Calculated properties

Formula & Space group & System & Method & Remark & Result \\
\hline
ZrSnBr$_{6}$ & R-3, No. 148 & start: r²SCAN & GW (G0W0 from r²SCAN) & - & theoretical E$_{g}$ 3.00 eV \\
Sr$_{3}$CrN$_{4}$ & Pbca, No. 61 & - & DFT-r2SCAN & - & ΔH$_{f}$ -1.08 eV per atom \\
LiMgPdSb & F-43m & - & r²SCAN+rVV10 & - & net spin moment 0.00 μ_B/atom \\
CsCdBr$_{3}$ & P6$_{3}$/mmc, No. 194 & H interstitial & r²SCAN+rVV10, against HSE06's band edges & - & donor level of interstitial hydrogen below the conduction-band minimum 1.58 eV; acceptor level above the VBM 2.54 eV; deepest defect energy level (above the VBM or below the CBM, whichever is closer) 1.58 eV \\
BMe(OCH2CF3)(NMe2), 375 °C & - & - & B3LYP-D3(BJ) saddle energies with OrbMol vibrations in transition-state theory & - & log10 selectivity towards oxide 3.51 \\
Ho$_{2}$RuPt & Fm-3m, No. 225 & - & DFT-r2SCAN & 4f moments left out & net spin moment 0.00 μ_B/atom \\
BaAu$_{2}$ & P6/mmm, No. 191 & - & DFT-r2SCAN & - & theoretical E$_{g}$ 0.00 eV \\
ThO & Fm-3m, No. 225 & - & r²SCAN+rVV10 & - & ΔH$_{f}$ -2.89 eV per atom \\